DFT results

Q: What does DFT (PBEsol) give for BaSiTe3 (space group #2)?
A: The conduction-band effective mass is 0.38 m₀.

Task: estimate the HSE06 hybrid DFT result for NbTa5C6 (space group #164) (remark: doubtful: it includes the strain energy of another functional's geometry).
Answer: heat of formation -0.74 eV atom⁻¹